DFT results

r²SCAN+rVV10 run on non-crystalline B78N22 (mass density 2.094 g cm⁻³) (remark: a learned potential made the glass; the alloy has partly unmixed) finished: harmonic heat capacity (500 K) = 1.54 J/(g K), harmonic heat capacity (600 K) = 1.69 J/(g K)
r2SCAN meta-GGA run on a-Ni76Ta10P14 (remark: a learned potential made the glass) finished: harmonic heat capacity (100 K) = 0.201 J/(g K), harmonic heat capacity (150 K) = 0.269 J/(g K), harmonic heat capacity (200 K) = 0.306 J/(g K), harmonic heat capacity (250 K) = 0.326 J/(g K), harmonic heat capacity (300 K) = 0.339 J/(g K), harmonic heat capacity (400 K) = 0.353 J/(g K)
r²SCAN+rVV10 run on non-crystalline 52.8ZrO2·22.7Ta2O5·16HfO2·8.6SiO2 (remark: a learned potential made the glass) finished: harmonic heat capacity (100 K) = 0.145 J/(g K), harmonic heat capacity (150 K) = 0.219 J/(g K), harmonic heat capacity (200 K) = 0.276 J/(g K), harmonic heat capacity (250 K) = 0.319 J/(g K), harmonic heat capacity (300 K) = 0.352 J/(g K), harmonic heat capacity (400 K) = 0.394 J/(g K)
r²SCAN+rVV10 run on non-crystalline 40.8Al2O3·59.2SiO2 (remark: a learned potential made the glass) finished: harmonic heat capacity (500 K) = 0.996 J/(g K), harmonic heat capacity (600 K) = 1.06 J/(g K)
r²SCAN+rVV10 run on non-crystalline Ge18Sb19Te18Se45 (remark: a learned potential made the glass) finished: harmonic heat capacity (100 K) = 0.195 J/(g K), harmonic heat capacity (150 K) = 0.226 J/(g K), harmonic heat capacity (200 K) = 0.241 J/(g K), harmonic heat capacity (250 K) = 0.248 J/(g K), harmonic heat capacity (300 K) = 0.253 J/(g K), harmonic heat capacity (400 K) = 0.257 J/(g K)
r²SCAN+rVV10 run on non-crystalline 41.8Al2O3·44SrO·14.2SiO2 (remark: a learned potential made the glass) finished: harmonic heat capacity (500 K) = 0.744 J/(g K), harmonic heat capacity (600 K) = 0.778 J/(g K)
r²SCAN+rVV10 run on non-crystalline 20.4Ga2O3·20.4In2O3·40.8SiO2·18.3ZnO (remark: a learned potential made the glass) finished: harmonic heat capacity (100 K) = 0.203 J/(g K), harmonic heat capacity (150 K) = 0.299 J/(g K), harmonic heat capacity (200 K) = 0.374 J/(g K), harmonic heat capacity (250 K) = 0.433 J/(g K), harmonic heat capacity (300 K) = 0.479 J/(g K), harmonic heat capacity (400 K) = 0.542 J/(g K)
r2SCAN meta-GGA run on a-Mo68Ta26Si6 (remark: a learned potential made the glass; some cells are partly ordered) finished: harmonic heat capacity (500 K) = 0.214 J/(g K), harmonic heat capacity (600 K) = 0.215 J/(g K)
r²SCAN+rVV10 run on non-crystalline Si0.81La0.14Al0.05O0.655N0.833 (remark: a learned potential made the glass) finished: harmonic heat capacity (500 K) = 0.750 J/(g K), harmonic heat capacity (600 K) = 0.799 J/(g K)
r²SCAN+rVV10 run on non-crystalline Hf0.56Si0.27Al0.17O1.748N0.112 (remark: a learned potential made the glass) finished: harmonic heat capacity (500 K) = 0.428 J/(g K), harmonic heat capacity (600 K) = 0.448 J/(g K)
r²SCAN+rVV10 run on amorphous Ag5Se95 (remark: a learned potential made the glass) finished: harmonic heat capacity (500 K) = 0.305 J/(g K), harmonic heat capacity (600 K) = 0.307 J/(g K)
r²SCAN+rVV10 run on non-crystalline Si0.84Ba0.06B0.05Y0.05O1.328N0.375 (remark: a learned potential made the glass) finished: harmonic heat capacity (100 K) = 0.228 J/(g K), harmonic heat capacity (150 K) = 0.356 J/(g K), harmonic heat capacity (200 K) = 0.466 J/(g K), harmonic heat capacity (250 K) = 0.559 J/(g K), harmonic heat capacity (300 K) = 0.637 J/(g K), harmonic heat capacity (400 K) = 0.757 J/(g K)